Calculated properties

an adlayer of OH on Si-terminated Mo5Si3(110) (1.01 nm² cell) was studied in rev-vdW-DF2, where its work function at a coverage of 1.0 per nm² equals 4.74 eV, its average QTAIM (Bader) charge per adsorbate at 1.0 nm⁻² equals -0.56 e, its work function at a coverage of 4.0 per nm² equals 4.55 eV, its average QTAIM (Bader) charge per adsorbate at 4.0 nm⁻² equals -0.68 e, its work function at a coverage of 6.0 per nm² equals 4.58 eV and its average QTAIM (Bader) charge per adsorbate at 6.0 nm⁻² equals -0.72 e.
An isolated [001] wire in vacuum, 1.26 nm in diameter, of NiSi (Pnma) (58 atoms/cell, cell formula Ni$_{29}$Si$_{29}$) was studied in DFT-r2SCAN (remark: this method missed its lab check on elements' work functions; partly reconstructed from the ideal cut), where its WF equals 4.59 eV.